Computed values

Formula & System & Theory & Remark & Segregation energy at the most favorable segregation site, referenced to the lowest-energy bulk Rh site (negative means segregation is favorable) [eV] \\
\hline
S at the Σ5 (310)[001] symmetric tilt grain boundary in fcc Rh & 1.09 solute atoms per nm² & r²SCAN & this method missed its lab check & -1.84 \\